Within r2SCAN, BaCu2Zn2As3 [Cmcm] is found to have an unscreened free-carrier plasma energy ħω_p of 2.74 eV, a minimum principal-axis bare plasma energy ħω_p,min of 1.96 eV, an energy of the lowest plasmon mode of 13.13 eV, a percentage of solar radiation absorbed by an opaque slab of 61 %, a VLT (10 nm film) of 35 % and a spectral extent of optical hyperbolicity of 0.00 eV.
Al19CrO30 [P1] was studied in r2SCAN+U, where its C24 equals -21.9 GPa, its C25 equals 2.1 GPa, its C26 equals 1.1 GPa, its C34 equals 5.7 GPa, its C35 equals -3.9 GPa and its C36 equals 2.9 GPa.